{"compound": "AlMn2O6", "space_group": "No. 162", "method": "GGA-PBEsol", "energy of formation [eV per atom]": -2.0}
{"compound": "silicon monotelluride", "space_group": "No. 36", "system": "two-dimensional crystal, layer count 1", "method": "DFT-LDA", "electron affinity [eV]": 4.2}
{"compound": "Ni5Ge", "system": "(100) film, about 11 Å thick, with Pd for the outermost Ni", "method": "HSE06 hybrid DFT", "remark": "doubtful", "work function [eV]": 4.4}
{"compound": "Nb3Se8W", "system": "neutral antisite W on the Nb sublattice (WNb) (site 3 of 3) in a sheet, 36 atoms per supercell", "method": "r2SCAN meta-GGA", "density of states within about 0.4 eV of the Fermi level [states/eV per atom]": 0.479}
{"compound": "VFe2SnPb2", "space_group": "Amm2", "method": "GGA-PBEsol", "density of states within about 0.4 eV of the Fermi level [states/eV per atom]": 0.872, "spin polarisation near the Fermi level [%]": 13.11, "largest spin moment on one atom [μB]": 2.004, "energy of mixing from VFe2Sn3 and VFe2Pb3 in the Cmmm structure [meV/atom]": -5.786}
{"compound": "As3GeIr4La2", "space_group": "No. 115", "system": "Sn incorporated on the Ge sublattice (SnGe), 1-in-4 replacement", "method": "r2SCAN+SOC", "density of states within about 0.4 eV of the Fermi level [states/eV per atom]": 0.512}
{"compound": "ordered GaTe0.5S0.5", "system": "two-dimensional crystal", "method": "r2SCAN+SOC", "ionization potential [eV]": 5.6}
{"compound": "Ru5W", "space_group": "No. 189", "system": "(10-10) facet, 4.1 Å slab", "method": "PBEsol+DMFT", "largest lasting moment of a d shell in the paramagnet [μB]": 0.213, "largest instantaneous moment of a d shell [μB]": 1.608, "mass enhancement of the quasiparticles": 1.230}
{"compound": "Ir3Mg2Zn6", "system": "(100) surface slab, thickness: approx. 9 Å, indexing: ordered cell, substitution: In for outermost Mg", "method": "GGA-PBEsol", "mean distance to the nearest neighbour [Å]": 2.571, "height between the outermost atoms [Å]": 8.125, "distance from a replaced site to the nearest atom of the rest of the film [Å]": 2.754}
{"compound": "Ag2PRbS2Se2", "space_group": "No. 5", "method": "GGA-PBEsol", "lattice constant a [Å]": 10.37, "lattice constant b [Å]": 6.637, "lattice constant c [Å]": 6.862}
{"compound": "Al3Pd2Sc3Si", "space_group": "No. 157", "system": "Ag incorporated on the Pd sublattice (AgPd), 1-in-12 replacement", "method": "r2SCAN+SOC", "density of states within about 0.4 eV of the Fermi level [states/eV per atom]": 0.456}
{"compound": "HfPd4Zn5", "space_group": "P4/mmm", "system": "(101) surface, 9.1 Å film", "method": "PET-MAD-S 1.6 (machine-learned potential)", "surface energy [J/m²]": 1.6}
{"compound": "Ag5InZn", "space_group": "No. 123", "system": "neutral vacancy on the Zn sublattice (VZn), 28 atoms per supercell", "method": "GGA-PBEsol", "density of states within about 0.4 eV of the Fermi level [states/eV per atom]": 0.334}
{"compound": "SSeTa", "space_group": "No. 6", "method": "PET-MAD-S 1.6 (machine-learned potential)", "remark": "doubtful: it includes the strain energy of another functional's geometry", "energy of formation [eV per atom]": -1.1}
{"compound": "Cr", "space_group": "Pm-3n", "system": "Lu substituting for Cr (14-fold site), 12.5% Lu", "method": "HSE06 hybrid DFT", "density of states within about 0.4 eV of the Fermi level [states/eV per atom]": 0.715}
{"compound": "PdPt5", "space_group": "No. 123", "system": "neutral B at an interstitial site (B_{i}), supercell of 24 atoms, under platinum-rich conditions", "method": "r2SCAN+SOC", "remark": "doubtful: it includes the strain energy of another functional's geometry", "defect formation energy [eV]": -0.4}
{"compound": "Mn5FeCo4", "space_group": "P4/mmm", "system": "(110) surface, 5.9 Å film", "method": "r2SCAN meta-GGA", "net moment [μB per atom]": 2.8}
{"compound": "Au2MgY", "space_group": "No. 123", "method": "r2SCAN meta-GGA", "bulk modulus [GPa]": 87}
{"compound": "CuLa3", "space_group": "No. 123", "system": "(110) facet, 10.3 Å slab", "method": "GGA-PBEsol", "density of states within about 0.2 eV of the Fermi level [states/eV per atom]": 1.272}
{"compound": "Cl2HgO2Pb2", "space_group": "No. 12", "system": "(010) facet, 9.7 Å slab", "method": "sX-LDA", "electron affinity [eV]": 3.1}
{"compound": "Al4AsNP2", "space_group": "No. 25", "system": "neutral vacancy on the P sublattice (VP) (site 1 of 2), 32-site supercell, all Δμ = 0 relative to the elemental phases", "method": "GGA-PBEsol", "defect formation energy [eV]": 3.4}
{"compound": "CeCu2Si2", "system": "(100) surface slab, ~8 Å thick, outermost Ce replaced by La", "method": "HSE12s", "computed band gap [eV]": 0.0}
{"compound": "CuCdAlTe3", "space_group": "Cm", "system": "Mn substituting for Cu, 1 in 6", "method": "GGA-PBEsol", "remark": "doubtful: the moment doesn't fit the electron count, so bands are partly filled on this k-mesh", "net spin moment of the cell [μB]": 4.25, "largest spin moment on one atom [μB]": 3.950}
{"compound": "SSb6Se3Te5", "space_group": "No. 8", "system": "two-dimensional crystal, layer count 1", "method": "HSE06+D3", "mean distance to the nearest neighbour [Å]": 2.799, "height between the outermost atoms [Å]": 7.343, "lattice constant a [Å]": 4.121, "lattice constant b [Å]": 21.56}
{"compound": "Ag2AlF5", "system": "(010) surface slab, thickness: approx. 14 Å, indexing: ordered cell, substitution: Cl for outermost F", "method": "HSEsol", "computed band gap [eV]": 2.6}
{"compound": "AgGeSc", "space_group": "No. 187", "system": "(11-20) facet, 6.5 Å slab", "method": "GGA-PBEsol", "surface energy [J/m²]": 1.4}
{"compound": "CrTa8", "space_group": "No. 139", "method": "GGA-PBEsol", "density of states within about 0.4 eV of the Fermi level [states/eV per atom]": 1.234}
{"compound": "Pd5Sr4Zn3", "space_group": "No. 187", "system": "Au incorporated on the Pd sublattice (AuPd) (site 2 of 4), 1-in-15 replacement", "method": "GGA-PBEsol", "density of states within about 0.4 eV of the Fermi level [states/eV per atom]": 0.409}
{"compound": "InIr2Nb2", "space_group": "No. 127", "system": "(100) facet, 11.5 Å slab", "method": "r2SCAN+D3(BJ)-ATM", "surface energy [J/m²]": 2.6}
{"compound": "Ge4Se4SnTe", "space_group": "No. 8", "method": "r2SCAN0", "remark": "doubtful", "computed widest gap near the Fermi level [eV]": 1.014, "computed gap between filled and empty levels [eV]": 1.014}
{"compound": "RhCu2Al3", "space_group": "P4/mmm", "system": "(110) surface, 10.7 Å film", "method": "GGA-PBEsol", "density of states within about 0.2 eV of the Fermi level [states/eV per atom]": 0.355}
{"compound": "HoVO4", "space_group": "I41/amd", "method": "r2SCAN meta-GGA", "computed gap between filled and empty levels [eV]": 0.629}